Calculated properties

| crystal | symmetry | case | functional | remark | result |
|---|---|---|---|---|---|
| RuIr3 | No. 12 | substitutional nickel on the iridium site (site 3 of 3), substituted fraction x = 1/24 | PBEsol | - | density of electronic states g(E) within roughly 0.4 eV on either side of the Fermi level 0.931 states/eV per atom |
| Mo6GaSi | No. 200 | substitutional tungsten on the molybdenum site, substituted fraction x = 1/24 | r2SCAN+SOC | - | substitutional energy 0.37 eV |
| TiTaCr4 | No. 216 | substitutional hafnium on the titanium site, substituted fraction x = 1/4 | HSE06 | - | substitutional energy 0.31 eV |
| Ca3Ni2Ga3 | No. 12 | - | PBEsol | without LO-TO splitting | highest-frequency Γ mode without LO–TO splitting 291 cm⁻¹ |